DFT results

1. ordered Rb0.25K0.75CO (space group Amm2, no. 38): DFT-HSE06 mean distance from Rb to its 9 nearest neighbours 2.941 Å